Simulation summary

a-GaZnO (Ga:Zn = 1:2), Zn atom (bonded to 3 O; to 4 O without the defect; 1.95 Å from the defect) at an O vacancy (charge 0; the missing O was bonded to 1 Ga and 3 Zn; nearest metals Zn at 1.4 Å, Ga at 1.7 Å, Zn at 1.9 Å, Zn at 2.4 Å and Zn at 3.4 Å) / LAK on r²SCAN geometries (remark: such values missed their lab check; a learned potential made the glass) / ⁶⁷Zn C_Q 21.3 MHz
amorphous In-Ga-Zn oxide (In:Ga:Zn = 1:3:6), Zn atom (bonded to 4 O; 3.98 Å from the defect) at interstitial H (charge +1; as a hydroxyl; nearest metals Ga at 2.4 Å, Ga at 2.5 Å, Zn at 2.6 Å, Zn at 2.7 Å and Ga at 2.9 Å) / LAK on r²SCAN geometries (remark: such values missed their lab check; a learned potential made the glass) / ⁶⁷Zn C_Q 28.0 MHz
a-GaZnO (Ga:Zn = 1:1), Zn atom (bonded to 5 O; to 4 O without the defect; 2.47 Å from the defect) at an O vacancy (charge +2; the missing O was bonded to 1 Ga and 2 Zn; nearest metals Zn at 2.5 Å, Zn at 2.5 Å, Ga at 2.8 Å, Ga at 3.1 Å and Ga at 3.4 Å) / r²SCAN (remark: such values missed their lab check; a learned potential made the glass; includes a lasting rearrangement of the glass) / ⁶⁷Zn C_Q 34.1 MHz / EFG asymmetry parameter η 0.79
a-GaZnO (Ga:Zn = 1:5), Zn atom (bonded to 4 O; 3.56 Å from the defect) at an O vacancy with one H 2.4 Å away (charge -1; as H on metal; the missing O was bonded to 4 Zn; the metals nearest to the vacant site are Zn at 1.6 Å, Zn at 1.6 Å, Zn at 1.8 Å, Zn at 2.3 Å and Zn at 3.2 Å) / LAK on r²SCAN geometries (remark: such values missed their lab check; a learned potential made the glass; the structure isn't a minimum in HSE06; it may ionize in a larger cell; metals trap two of the electrons, and in HSE06 such forms are almost never as stable as charge +1) / ⁶⁷Zn C_Q 28.2 MHz
a-InZnO (In:Zn = 1:5), Zn atom (bonded to 4 O; 3.67 Å from the defect) at interstitial H (charge -1; as H on metal; nearest metals Zn at 1.6 Å, Zn at 1.6 Å, Zn at 2.6 Å, Zn at 2.7 Å and Zn at 2.9 Å) / LAK on r²SCAN geometries (remark: such values missed their lab check; a learned potential made the glass; the structure isn't a minimum in HSE06; usually not the lowest form at this charge; includes a lasting rearrangement of the glass) / ⁶⁷Zn C_Q 31.5 MHz
a-InZnO (In:Zn = 1:3), Zn atom (bonded to 4 O; 3.59 Å from the defect) at interstitial H (charge +1; as a hydroxyl; nearest metals Zn at 2.3 Å, Zn at 2.4 Å, In at 2.6 Å, In at 2.8 Å and In at 2.9 Å) / LAK on r²SCAN geometries (remark: such values missed their lab check; a learned potential made the glass) / ⁶⁷Zn C_Q 22.1 MHz
amorphous InGaZnO_x (In/Ga/Zn molar ratio 1/3/2), Zn atom (bonded to 5 O; 3.61 Å from the defect) at interstitial H (charge -1; as a hydroxyl; nearest metals Zn at 2.3 Å, Zn at 2.4 Å, Ga at 2.6 Å, In at 2.6 Å and In at 3.0 Å) / HSE06 on r²SCAN geometries (remark: such values missed their lab check; a learned potential made the glass; metals trap two of the electrons, and in HSE06 such forms are almost never as stable as charge +1; the sign means little, as η is near 1) / ⁶⁷Zn C_Q 10.9 MHz
amorphous InGaZnO_x (In/Ga/Zn molar ratio 3/2/1), Zn atom (bonded to 4 O at 1.89 to 2.11 Å), defect-free, quenched sample 8 / r²SCAN (remark: such values missed their lab check; a learned potential made the glass) / ⁶⁷Zn C_Q -27.2 MHz / EFG asymmetry parameter η 0.61
amorphous In-Zn oxide (In:Zn = 1:2), Zn atom (neighbours O at 1.95, 1.95 and 2.01 Å; H at 1.60 Å; nearest metal Zn at 2.67 Å; 1.6 Å from the defect) at an O vacancy holding one H (charge -1; as H on metal; the missing O was bonded to 4 Zn; nearest metals Zn at 1.7 Å, Zn at 1.7 Å, Zn at 1.9 Å, Zn at 2.3 Å and Zn at 3.2 Å) / HSE06 on r²SCAN geometries (remark: such values missed their lab check; a learned potential made the glass; it may ionize in a larger cell; metals trap two of the electrons, and in HSE06 such forms are almost never as stable as charge +1; the sign means little, as η is near 1) / ⁶⁷Zn C_Q 18.7 MHz / EFG asymmetry parameter η 0.94
amorphous In-Ga-Zn oxide (In:Ga:Zn = 2:3:1), Zn atom (bonded to 4 O at 1.90 to 1.97 Å), defect-free, quenched sample 3 / HSE06 on r²SCAN geometries (remark: such values missed their lab check; a learned potential made the glass) / ⁶⁷Zn C_Q 24.1 MHz
a-InZnO (In:Zn = 1:1), Zn atom (bonded to 4 O at 1.91 to 2.01 Å), defect-free, quenched sample 5 / r²SCAN (remark: such values missed their lab check; a learned potential made the glass; the sign means little, as η is near 1) / ⁶⁷Zn C_Q -13.6 MHz / EFG asymmetry parameter η 0.96
amorphous In-Ga-Zn oxide (In:Ga:Zn = 1:1:2), Zn atom (bonded to 4 O; 3.53 Å from the defect) at an O vacancy holding one H (charge -1; as H on metal; the missing O was bonded to 1 In and 3 Zn; nearest metals Zn at 1.7 Å, In at 1.8 Å, Zn at 2.2 Å, Zn at 2.5 Å and Zn at 3.5 Å) / r²SCAN (remark: such values missed their lab check; a learned potential made the glass; it may ionize in a larger cell; metals trap two of the electrons, and in HSE06 such forms are almost never as stable as charge +1) / ⁶⁷Zn C_Q -14.8 MHz / EFG asymmetry parameter η 0.45
amorphous InGaZnO_x (In/Ga/Zn molar ratio 5/1/3), Zn atom (bonded to 4 O at 1.88 to 1.99 Å), defect-free, quenched sample 5 / r²SCAN (remark: such values missed their lab check; a learned potential made the glass) / ⁶⁷Zn C_Q -18.6 MHz / EFG asymmetry parameter η 0.25
amorphous In-Ga-Zn oxide (In:Ga:Zn = 2:1:3), Zn atom (bonded to 4 O; to 5 O without the defect; 2.37 Å from the defect) at an O vacancy (charge 0; the missing O was bonded to 2 In and 1 Zn; nearest metals In at 1.7 Å, In at 2.2 Å, Zn at 2.4 Å, In at 3.0 Å and In at 3.1 Å) / r²SCAN (remark: such values missed their lab check; a learned potential made the glass; the sign means little, as η is near 1) / ⁶⁷Zn C_Q 37.7 MHz / EFG asymmetry parameter η 0.91
melt-quenched amorphous InGaZnO4 (quench rate 3 K/ps), Zn atom (bonded to 4 O; 2.74 Å from the defect) at interstitial H (charge +1; as a hydroxyl; nearest metals In at 2.6 Å, In at 2.6 Å, In at 2.6 Å, Zn at 2.7 Å and Zn at 3.0 Å) / r²SCAN (remark: such values missed their lab check; a learned potential made the glass) / ⁶⁷Zn C_Q 19.0 MHz / EFG asymmetry parameter η 0.09
a-GaZnO (Ga:Zn = 2:1), Zn atom (bonded to 4 O; 3.73 Å from the defect) at interstitial H (charge -1; as H on metal; nearest metals Zn at 1.7 Å, Ga at 1.7 Å, Ga at 2.8 Å, Ga at 3.0 Å and Ga at 3.4 Å) / HSE06 on r²SCAN geometries (remark: such values missed their lab check; a learned potential made the glass; usually not the lowest form at this charge) / ⁶⁷Zn C_Q 15.8 MHz